{"compound": "InGaZnO4 (amorphous)", "system": "H atom (of a hydroxyl; nearest O at 0.978 and 1.97 Å; its O has Zn at 1.96 Å (which has 5 O), Zn at 2.10 Å (4 O), In at 2.25 Å (5 O)) at interstitial H (charge -1; as a hydroxyl; nearest metals Zn at 2.4 Å, In at 2.6 Å, In at 2.6 Å, Zn at 2.8 Å and In at 3.2 Å)", "method": "r²SCAN", "remark": "such values missed their lab check, which had only other elements; a learned potential made the glass; it may ionize in a larger cell; metals trap two of the electrons, and in HSE06 such forms are almost never as stable as charge +1; includes a lasting rearrangement of the glass", "quadrupolar coupling C_Q(²H) [MHz]": 0.257, "η (EFG)": 0.06}